HfPdCoSi$_{2}$ in I$\bar{4}$m2; PBEsol; room-temperature resistivity 21 uOhm cm
HfNb$_{2}$TaC$_{4}$ in P2/m; PBEsol; room-temperature resistivity 21 uOhm cm
molybdenum mononitride (MoN) in P6$_{3}$/mmc, ε_[0001] = +0.75%, uniaxial; r2SCAN; room-temperature resistivity 18 uOhm cm
Ta$_{4}$WC$_{2}$N$_{3}$ in P3m1; r2SCAN; room-temperature resistivity 26 uOhm cm
Y$_{2}$Cu$_{2}$Sn in Cmmm; PBEsol; room-temperature resistivity 38 uOhm cm
HfSc$_{2}$B$_{6}$ in P6/mmm; PBEsol; room-temperature resistivity 8 uOhm cm
Sc$_{2}$InN in R$\bar{3}$m; r2SCAN; room-temperature resistivity 20 uOhm cm
SrLa$_{2}$ in I4/mmm; PBEsol; room-temperature resistivity 87 uOhm cm
Y$_{2}$TeSe in P4mm; PBEsol; room-temperature resistivity 37 uOhm cm
hcp Cd in P63/mmc, at 1.5 GPa; PBEsol; room-temperature resistivity 8 uOhm cm; vs measured: Cd (hcp, P63/mmc) at ambient pressure: resistivity = 7.6 μΩ cm
MgPd2Cu in P4/mmm; PBEsol; room-temperature resistivity 4 uOhm cm
Pt2Te in P63/mmc; PBEsol; room-temperature resistivity 14 uOhm cm